Calculated properties

compound; space group; case; functional; remark; result
H interstitial in the interfacial region of amorphous SiO2 on the (-201) surface of β-Ga2O3; -; 5.2 Å into the β-Ga2O3 from interface 2, bonded to 1 O at charge +1, bonded to 2 Ga at charge -1; DFT-r2SCAN; "one site in one model; shallow levels aren't counted"; "stable charge with the Fermi level at the VBM of β-Ga2O3 1 e; preferred charge state for Fermi level at CBM (β-Ga2O3) -1 e"
interstitial O near the SiO2/Si(001) interface; -; 0.4 Å into the Si from interface 1, bonded to 2 Si at charge +2, bonded to 2 Si at charge -2; DFT-HSE06; "one site in one model; one charge is only metastable; includes a wider rearrangement of the stack; the defect moves or rebonds away from this site; its depth differs with its charge; this method missed its lab check; includes rebonding"; configuration coordinate displacement ΔQ for the +2/0 transition 16.4 amu^½ Å
hafnium zirconate; #7; Sb_Hf, spin-polarized, total moment 0 μB at charge state -3 and 1 μB at charge state -4, not the lowest-energy structure but a metastable one at charge state -4; DFT-HSE06; "one charge is never the lowest (negative U); the same atoms are lower as another defect"; "configuration coordinate displacement ΔQ for the -3/-4 transition 4.18 amu^½ Å; largest single-atom relaxation between charge states -3 and -4 0.27 Å"
intermediate 1 for oxidative attack of H2O2 on the Ga-P bond of Ga(OH)2(H2O)-PH2 (GaP model cluster) in aqueous solution; -; "3 further explicit waters, etchant at 1 mol/L, multistep oxidation; at this point: with the bond whole and a new group other than water on the metal"; B3LYP-D4/C-PCM; -; length of the Ga–P bond to the leaving group 2.329 Å